{"compound": "tetragonal TiIr", "system": "-1.6% axial strain in the [110] direction", "method": "HSE", "DOS within ~0.2 eV of EF [states/eV per atom]": 0.572, "average Fermi velocity [10⁵ m/s]": 5.896, "energy difference ΔE with respect to the unstrained lattice [meV per atom]": 2.305, "tension-positive uniaxial stress [GPa]": -2.925}